Simulation summary

HfTi2Zn3 in P4/mmm, No. 123; HSE06 hybrid DFT; lowest q = 0 optical phonon frequency ν_opt (minus sign if imaginary) 100.3 1/cm
ReMn2Ga in Fm-3m; MACE-MPA-0 (machine-learned potential); aggregate compressional wave velocity VP 5.091 km/s; shear sound speed (polycrystalline) 2.369 km/s; Debye temperature from elastic constants 336.9 K
SrZnYTaO6 in F-43m; SCAN+rVV10; electron effective mass m* 0.75 m_0
RuNi2Si4 in R-3m, No. 166; DFT (PBEsol); volume per atom 13.2 A^3/atom
CaPdBN in P4/nmm, No. 129; DFT (PBEsol) (remark: without LO-TO splitting); highest Γ-point phonon frequency 1343 1/cm
MoSeTe in Cm, No. 8, -0.5% biaxial strain in the (100) plane; DFT-LDA; volume per atom 22.2 A^3/atom
ordered TlGaS1.5Se0.5 in R3m, No. 160; HSE06+D3(BJ); volume per atom 24.2 A^3/atom
Si3Se4 in C2/m; r2SCAN meta-GGA; mean density of states in a window of roughly ±0.2 eV centred on EF 0.291 states/eV per atom
Fe3Ru5 in P2/m, No. 10; HSE06 hybrid DFT; net magnetization 0.24 μ_B/atom
Sr2MgBN3 in P4/mmm, No. 123; r2SCAN meta-GGA; hole conductivity effective mass (directional harmonic mean) 0.887 m_0
SrMn2Al9 in P6/mmm; DFT-LDA; net magnetization 0.20 μ_B/atom
Cu4Si in I4/m, No. 87, -0.5% uniaxial strain along [110]; HSE12; volume per atom 12.0 A^3/atom
SnZn4SSe4 in R3m, No. 160; r2SCAN+rVV10; ρ_calc 6.185 g/cm³; ⟨dNN⟩ 2.651 Å; a-axis length 3.803 Å; c 46.83 Å; avg. NN distance at the Zn site (6 neighbors) 2.656 Å
SrFe2O6 in P6_3/mcm, No. 193; DFT (PBEsol) (remark: not the ground state; without LO-TO splitting); highest Γ-point phonon frequency 678 1/cm
Ge3Sn8C in P3m1, No. 156, +3% biaxial strain in the (0001) plane; HSE06 hybrid DFT; mean density of states in a window of roughly ±0.4 eV centred on EF 0.105 states/eV per atom
CsPbIBr2 in Cmc21; r2SCAN meta-GGA; electron effective mass m* 0.57 m_0